Calculated properties

Within DD-r²SCAN, Se-site P (P_Se) in sphalerite ZnSe (lowest-energy configuration for each charge state) (remark: not checked against measurements) is found to have an isotropic principal value of the elastic dipole (positive if it expands the crystal) (charge -1, Fermi level at the valence band top) of -2.1 eV. Within HSE06 hybrid DFT, Bi on Cd's site in zinc-blende CdTe (F-43m) (in its lowest form at each charge) (remark: not checked against measurements) is found to have an isotropic principal value of the elastic dipole (positive if it expands the crystal) (charge +1, Fermi level at the valence band top) of 5.8 eV. Within r2SCAN meta-GGA, Hf on Nb's site in Nb (Im-3m) (remark: the same calculation in PBEsol missed its lab check) is found to have an isotropic principal value of the elastic dipole (positive if it expands the crystal) of 4.1 eV. In-site Sn (Sn_In) in zinc-blende InP (lowest-energy configuration for each charge state) was studied in DD-r²SCAN, where its isotropic principal value of the elastic dipole (positive if it expands the crystal) (charge +1, Fermi level at the valence band top) equals 0.7 eV. Within DD-r²SCAN, a Te monovacancy (V_Te) in sphalerite ZnTe (lowest-energy configuration for each charge state) (remark: not checked against measurements) is found to have an isotropic principal value of the elastic dipole (positive if it expands the crystal) (charge +2, Fermi level at the valence band top) of 9.6 eV. Within r2SCAN meta-GGA, antisite Ga on the As sublattice (Ga_As) in zinc-blende GaAs (lowest-energy configuration for each charge state) is found to have an isotropic principal value of the elastic dipole (positive if it expands the crystal) (charge -2, Fermi level at the valence band top) of 2.6 eV.